With r2SCAN+rVV10 shifted to the HSE06 gap, we obtain for CsIn2NpBr6 in R3 an absorption threshold for vertical transitions at α = 1 μm⁻¹ of 3.88 eV, a calculated absorption onset energy minus bandgap of 0.40 eV, an absorption threshold for vertical transitions at α = 10 μm⁻¹ of 4.66 eV, a direct-transition absorption coefficient α(589 nm) of 0.00 per μm and an ideal solar cell efficiency η (thickness L = 0.5 μm, direct absorption) of 0.2 %.

Calculations on Mn3In2F8 in C2/m with r2SCAN+U+rVV10 shifted to the HSE06 gap yield an absorption threshold for vertical transitions at α = 1 μm⁻¹ of 3.99 eV, a calculated absorption onset energy minus bandgap of 0.27 eV, an absorption threshold for vertical transitions at α = 10 μm⁻¹ of 4.13 eV, a direct-transition absorption coefficient α(589 nm) of 0.00 per μm and an ideal solar cell efficiency η (thickness L = 0.5 μm, direct absorption) of 0.0 %.

With r2SCAN+rVV10 shifted to the HSE06 gap, we obtain for meridianiite (MgSO<sub>4</sub>·11H<sub>2</sub>O) an absorption threshold for vertical transitions at α = 1 μm⁻¹ of 7.64 eV, a calculated absorption onset energy minus bandgap of 0.54 eV, an absorption threshold for vertical transitions at α = 10 μm⁻¹ of 9.05 eV, a direct-transition absorption coefficient α(589 nm) of 0.00 per μm and an ideal solar cell efficiency η (thickness L = 0.5 μm, direct absorption) of 0.0 %.

Calculations on Bi3AlSb2O11 in Pc with r2SCAN shifted to the HSE06 gap yield an absorption threshold for vertical transitions at α = 1 μm⁻¹ of 4.40 eV, a calculated absorption onset energy minus bandgap of 0.10 eV, an absorption threshold for vertical transitions at α = 10 μm⁻¹ of 5.02 eV, a direct-transition absorption coefficient α(589 nm) of 0.00 per μm and an ideal solar cell efficiency η (thickness L = 0.5 μm, direct absorption) of 0.0 %.

Calculations on C26H38Ge2N4 in P-1 with r2SCAN+rVV10 shifted to the HSE06 gap yield an absorption threshold for vertical transitions at α = 1 μm⁻¹ of 3.43 eV, a calculated absorption onset energy minus bandgap of 0.36 eV, an absorption threshold for vertical transitions at α = 10 μm⁻¹ of 3.43 eV, a direct-transition absorption coefficient α(589 nm) of 0.00 per μm and an ideal solar cell efficiency η (thickness L = 0.5 μm, direct absorption) of 1.4 %.

With r2SCAN shifted to the HSE06 gap, we obtain for Tm<sub>4</sub>Zr<sub>3</sub>O<sub>12</sub> in No. 2 (remark: 4f levels left out) an absorption threshold for vertical transitions at α = 1 μm⁻¹ of 6.03 eV, a calculated absorption onset energy minus bandgap of 0.18 eV, an absorption threshold for vertical transitions at α = 10 μm⁻¹ of 6.34 eV, a direct-transition absorption coefficient α(589 nm) of 0.00 per μm and an ideal solar cell efficiency η (thickness L = 0.5 μm, direct absorption) of 0.0 %.

Calculations on CsTlZrF<sub>6</sub> in No. 149 with r2SCAN shifted to the HSE06 gap yield an absorption threshold for vertical transitions at α = 1 μm⁻¹ of 6.42 eV, a calculated absorption onset energy minus bandgap of 0.15 eV, an absorption threshold for vertical transitions at α = 10 μm⁻¹ of 6.43 eV, a direct-transition absorption coefficient α(589 nm) of 0.00 per μm and an ideal solar cell efficiency η (thickness L = 0.5 μm, direct absorption) of 0.0 %.

Calculations on C<sub>2</sub>H<sub>2</sub>N<sub>6</sub> in No. 14 with r2SCAN+rVV10 shifted to the HSE06 gap yield an absorption threshold for vertical transitions at α = 1 μm⁻¹ of 4.57 eV, a calculated absorption onset energy minus bandgap of 0.11 eV, an absorption threshold for vertical transitions at α = 10 μm⁻¹ of 4.66 eV, a direct-transition absorption coefficient α(589 nm) of 0.00 per μm and an ideal solar cell efficiency η (thickness L = 0.5 μm, direct absorption) of 0.0 %.

With r2SCAN shifted to the HSE06 gap, we obtain for Ta9O21(PO4) in I-4 an absorption threshold for vertical transitions at α = 1 μm⁻¹ of 4.79 eV, a calculated absorption onset energy minus bandgap of 0.44 eV, an absorption threshold for vertical transitions at α = 10 μm⁻¹ of 5.26 eV, a direct-transition absorption coefficient α(589 nm) of 0.00 per μm and an ideal solar cell efficiency η (thickness L = 0.5 μm, direct absorption) of 0.0 %.

Calculations on C<sub>22</sub>H<sub>24</sub>N<sub>4</sub>O<sub>4</sub>Zn in No. 2 with r2SCAN+rVV10 shifted to the HSE06 gap yield an absorption threshold for vertical transitions at α = 1 μm⁻¹ of 3.15 eV, a calculated absorption onset energy minus bandgap of 0.28 eV, an absorption threshold for vertical transitions at α = 10 μm⁻¹ of 3.62 eV, a direct-transition absorption coefficient α(589 nm) of 0.00 per μm and an ideal solar cell efficiency η (thickness L = 0.5 μm, direct absorption) of 3.8 %.

With r2SCAN+U shifted to the HSE06 gap, we obtain for Li<sub>3</sub>Sc<sub>2</sub>VO<sub>6</sub> in No. 2 an absorption threshold for vertical transitions at α = 1 μm⁻¹ of 4.21 eV, a calculated absorption onset energy minus bandgap of 1.29 eV, an absorption threshold for vertical transitions at α = 10 μm⁻¹ of 5.54 eV, a direct-transition absorption coefficient α(589 nm) of 0.00 per μm and an ideal solar cell efficiency η (thickness L = 0.5 μm, direct absorption) of 0.6 %.

Calculations on ordered CsTe<sub>0.5</sub>S<sub>1.5</sub> in No. 14 with r2SCAN+rVV10 shifted to the HSE06 gap yield an absorption threshold for vertical transitions at α = 1 μm⁻¹ of 3.48 eV, a calculated absorption onset energy minus bandgap of 0.11 eV, an absorption threshold for vertical transitions at α = 10 μm⁻¹ of 3.70 eV, a direct-transition absorption coefficient α(589 nm) of 0.00 per μm and an ideal solar cell efficiency η (thickness L = 0.5 μm, direct absorption) of 1.4 %.

With r2SCAN+rVV10 shifted to the HSE06 gap, we obtain for ordered Sr<sub>0.5</sub>Ca<sub>0.5</sub>MgCl<sub>4</sub> in No. 10 an absorption threshold for vertical transitions at α = 1 μm⁻¹ of 6.22 eV, a calculated absorption onset energy minus bandgap of 0.12 eV, an absorption threshold for vertical transitions at α = 10 μm⁻¹ of 7.42 eV, a direct-transition absorption coefficient α(589 nm) of 0.00 per μm and an ideal solar cell efficiency η (thickness L = 0.5 μm, direct absorption) of 0.0 %.

With r2SCAN shifted to the HSE06 gap, we obtain for CuMoO<sub>4</sub> in No. 2 an absorption threshold for vertical transitions at α = 1 μm⁻¹ of 3.76 eV, a calculated absorption onset energy minus bandgap of 0.09 eV, an absorption threshold for vertical transitions at α = 10 μm⁻¹ of 4.07 eV, a direct-transition absorption coefficient α(589 nm) of 0.00 per μm and an ideal solar cell efficiency η (thickness L = 0.5 μm, direct absorption) of 0.4 %.

With r2SCAN shifted to the HSE06 gap, we obtain for ordered K<sub>0.2</sub>Na<sub>0.8</sub>Cl in No. 166 an absorption threshold for vertical transitions at α = 1 μm⁻¹ of 6.48 eV, a calculated absorption onset energy minus bandgap of 0.03 eV, an absorption threshold for vertical transitions at α = 10 μm⁻¹ of 7.16 eV, a direct-transition absorption coefficient α(589 nm) of 0.00 per μm and an ideal solar cell efficiency η (thickness L = 0.5 μm, direct absorption) of 0.0 %.

With r2SCAN+U shifted to the HSE06 gap, we obtain for CsGaVF<sub>6</sub> in No. 149 an absorption threshold for vertical transitions at α = 1 μm⁻¹ of 4.75 eV, a calculated absorption onset energy minus bandgap of 1.65 eV, an absorption threshold for vertical transitions at α = 10 μm⁻¹ of 8.92 eV, a direct-transition absorption coefficient α(589 nm) of 0.00 per μm and an ideal solar cell efficiency η (thickness L = 0.5 μm, direct absorption) of 0.3 %.